* Si27C18O45H54 supercell representing low-k OSG (SiCOH) with 2 terminal methyls per 3 Si, one CH4 molecule, lowest-energy site in one cell, centered 2.58 Å from the nearest atom of the pristine glass, shortest H–H contact 2.34 Å: rev-vdW-DF2 on r²SCAN+rVV10 geometries (remark: not checked against measurements; the glass is a bond-switching model) binding energy of the dissolved species in the host (free gas as zero, negative if bound) -0.17 eV
* amorphous InGaZnO4 (cooled at 270 K/ps), O atom (neighbours Ga at 1.78 Å (which has 4 O), Zn at 1.93 Å (5 O), In at 2.16 Å (5 O); 2.53 Å from the defect) at interstitial H (charge -1; as H on metal; nearest metals Zn at 1.7 Å, In at 1.8 Å, Ga at 3.0 Å, Zn at 3.0 Å and Ga at 3.5 Å): LAK ΔSCF on r²SCAN geometries (remark: not checked against measurements; a learned potential made the glass; usually not the lowest form at this charge; without the cell's charged background, about 0.2 eV higher per unit of positive charge) XPS chemical shift ΔE_b of the O 1s level relative to its mean in the defect-free film -0.24 eV
* junction of face-centered cubic copper (111) with OsSi(110) in the CsCl structure, bottom-up layer order, 18:8 surface-cell ratio, up to 1.5% applied strain, close-packed rows parallel: RPBE (remark: the same calculation in r2SCAN missed its lab check; an idealized interface) work of adhesion between the lower Cu and the upper OsSi 2.06 J/m2
* Ge (Fd-3m) substitutionally doped with 1.4×10²¹ cm⁻³ In (3.12 at.%), periodic arrangement of neutral dopant atoms, undoped bulk r2SCAN cell dimensions, without spin-orbit coupling, E_CBM evaluated at L: TASK on r²SCAN geometries (remark: not checked against measurements) hole–dopant coupling strength (RMS matrix element × cell volume, Δk = 0.78 Å⁻¹, 0.40 eV from the VBM) 130 eV Å³
* amorphous In-Zn-O with In:Zn = 1:2, O atom (bonded to 2 In and 2 Zn; 2.69 Å from the defect) at an O vacancy holding two H (charge 0; as two H on metals; the missing O was bonded to 4 In; nearest metals In at 2.3 Å, In at 2.6 Å, In at 2.6 Å, In at 2.8 Å and Zn at 3.0 Å): r2SCAN meta-GGA (remark: not checked against measurements; a learned potential made the glass; with the core hole its sign may differ) ΔE_B(O 1s, initial state) with respect to the pristine-film O average -0.12 eV, initial-state ΔBE(O 1s) vs. the same atom without the defect 0.03 eV
* gas-phase negative ion formation via e⁻ + HfH2 → HfH + H⁻: PBE0-D3(BJ)//ωB97X-D3(BJ) (remark: not checked against measurements) thermochemical onset at 0 K 2.33 eV
* amorphous Si3N4 with surface densities of 4.3 NH2 and 4.3 NH per nm², reaction Ru(C6H6)(chd) → Ru(C6H6)* + chd (Ru(C6H6)(chd) = (benzene)(1,3-cyclohexadiene)ruthenium), surface cell area 1.16 nm²: optB88-vdW//r²SCAN+rVV10 (remark: not checked against measurements; its edge-sharing tetrahedra may be unusually reactive; one patch of a glass that a learned potential made; the slab has a lower form) reaction energy from the separated reactants to the separated products 1.55 eV
* methylated amorphous SiO2 (a model of SiOCH), with 2.8 Si-CH3 and 1.4 OH per nm², reaction C4H11O3Si* + H* → C4H10 + H2O3Si* at a full inhibitor layer of butyltrihydroxysilane (bound by Si(nBu)(OH)3 → SiC4H11O3* + H*; 2.8 per nm²), 1.45 nm² cell: transition-state theory on optB88-vdW//r²SCAN+rVV10 (remark: r2SCAN+rVV10 missed its lab check on layers' densities and losses; one patch of a glass that a learned potential made; the slab may have a lower form) k_B T² d ln k_fwd/dT at 250 °C 2.49 eV, log10 of the first-order rate constant of the forward reaction in s⁻¹ at 250 °C -11.1, log10 of the backward rate constant (s⁻¹) at 250 °C -20.2, lg(k_des/s⁻¹) for gaseous product desorption, T = 250 °C 11.7
* ferroelectric orthorhombic HfO2, interstitial cobalt atom: r²SCAN with HSE06 band edges (remark: a lower state may be missing; less sure for a partly filled d or f shell; the host's gap may be too narrow) (-/0) defect level above the top of the valence band 4.92 eV, (-/0) defect level below the bottom of the conduction band 1.16 eV
* the gas-phase dissociative ionization e⁻ + Ru(PhEt)(chd) → Ru(PhEt) + chd⁺ + 2 e⁻, PhEt: ethylbenzene, chd: 1,3-cyclohexadiene: PBE0-D3(BJ)//ωB97X-D3(BJ) (remark: not checked against measurements; the double hybrid and the other functionals disagree) thermochemical onset at 0 K 11.39 eV
* amorphous Al2O3 surface bearing 7.2 OH groups per nm², reaction [C4H7O2]* + MoCl5 → Cl* + [C4H7O2]MoCl4* at a full inhibitor layer of butanoic acid (bound by nPrCOOH + OH* → C4H7O2* + H2O; 4.5 per nm²), less one molecule per cell,, in-plane cell area 1.11 nm², pressure of the gas 10 Pa: transition-state theory on optB88-vdW//r²SCAN+rVV10 (remark: not checked against measurements; an unconfirmed saddle; one patch of a glass that a learned potential made; the product can fall back, so it assumes a further step that takes 1 s; the reference layer relaxed to a lower form; the slab has a lower form; with estimated vibrations) log10 of the site-normalized net reaction rate in s⁻¹ at 250 °C, with competing channels neglected -15.8, log10 of the site-normalized net reaction rate in s⁻¹ at 400 °C, with competing channels neglected -13.8, log10 of the site-normalized net reaction rate in s⁻¹ at 550 °C, with competing channels neglected -13.8
* amorphous Ga-Zn-O with Ga:Zn = 2:1, Zn atom (neighbours O at 1.92, 1.95 and 2.01 Å; nearest metal Ga at 2.85 Å; 1.58 Å from the defect) at an O vacancy (charge +1; the missing O was bonded to 2 Ga and 1 Zn; nearest metals Zn at 1.6 Å, Ga at 1.7 Å, Ga at 3.1 Å, Ga at 3.3 Å and Ga at 3.3 Å): LAK on r²SCAN geometries (remark: not checked against measurements; a learned potential made the glass; the isotropic part lacks core polarization; this form is never the stable one in HSE06) ⁶⁷Zn Fermi contact coupling constant 297 MHz, principal ⁶⁷Zn hyperfine coupling constant of smallest magnitude 285 MHz, principal value of A(⁶⁷Zn) with the second-largest magnitude 286 MHz, ⁶⁷Zn hyperfine principal value (largest in magnitude) 320 MHz
* polar orthorhombic (Pca21) HfO2 with Ti on 9.38% of the cation sites, stress-free, one quasi-random Hf29Ti3O64 cell, single domain, axis 1 the long one and 3 along the polarization as counted from fluorite: HSE06 hybrid DFT (remark: not checked against measurements) elastic stiffness coefficient c44 (Voigt notation) 91 GPa, elastic stiffness coefficient c55 (Voigt notation) 68 GPa, elastic stiffness coefficient c66 (Voigt notation) 120 GPa
* gas-phase negative ion formation via e⁻ + RhH(PF3)2 → Rh(PF3)2⁻ + H: PBE0-D3(BJ)//ωB97X-D3(BJ) (remark: not checked against measurements) thermochemical onset at 0 K 0.24 eV
* HfO2 (polar orthorhombic, No. 29) doped with La and Ta on 6.25% and 6.25% of the cation sites respectively, zero stress, one Hf28La2Ta2O64 SQS supercell, coherent switching path through the t-phase: HSE06 on r²SCAN+rVV10 geometries calculated bandgap energy (at the transition state) 5.55 eV
* gas-phase dissociative ionization e⁻ + TiMe4 → TiMe3 + CH3⁺ + 2 e⁻: ωB97M-V//ωB97X-D3(BJ) (remark: not checked against measurements) thermochemical onset at 0 K 12.34 eV